Computed values

ThRhBi (F-43m)
functional: r2SCAN+rVV10
compression modulus: 116 GPa